Calculated properties

Fe5GeSi2 in Pbam | DFT-PBE | volume 11 Å³ per atom
monoclinic Sc₂GaAl₃N₆ (scandium gallium aluminum nitride) in Cm | PET-OMAD-S+D3(BJ) (machine-learned potential) | volume 9 Å³ per atom
Ag5NiSn2 in Pmm2 | vdW-DF | calculated E_g 0.0 eV
rhombohedral CuInF₄ (copper indium fluoride) in R-3m | SevenNet-0 (machine-learned potential) | lowest ω_opt(Γ) (< 0 if imaginary) 52.17 cm^-1
MgAg2In in Fm-3m, -4.5% uniaxial strain along [111], other dimensions held | DFT (LDA) (remark: doubtful: the k-mesh, or the interpolation on it, may be too coarse) | mean density of states in a window of roughly ±0.2 eV centred on E_F 0.212 states/eV per atom | average Fermi velocity 13.59 10⁵ m/s
rhombohedral VNi₂AlO₆ (vanadium nickel aluminum oxide) in R3 | hybrid DFT (HSE06) | magnetic moment 0.4 μB/atom
orthorhombic intermetallic MnPtPdNi in Pmmm, +3.6% shear strain between [001] and [100] | DFT-PBEsol | average nearest-neighbor distance ⟨d_NN⟩ 2.596 angstrom | minimum first-shell coordination distance d_min of Pd 2.596 angstrom | longest Pd bond length in the first coordination shell 2.691 angstrom
trigonal ordered Ga₀.₇₅Al₀.₂₅P in P3m1 | DFT (LDA) | orientationally averaged effective hole mass (harmonic average) 0.289 m₀
orthorhombic Rh₅Ga₂As (rhodium gallium arsenide) in Pbam | DFT-PBEsol | longest Ga bond length in the first coordination shell 2.978 angstrom
orthorhombic CrFeAs₂ (chromium iron arsenide) in Pmc2₁ | SCAN (remark: doubtful) | mean density of states in a window of roughly ±0.2 eV centred on E_F 0.331 states/eV per atom | spin polarization near the Fermi level 5.25 %
orthorhombic W₃MoGeSi₇ in Pmm2 | optB88-vdW | heat of formation -0.1 eV atom⁻¹
delafossite AgAlO2 in R-3m | GLLB-SC | calculated direct gap E_g,dir 3.898 eV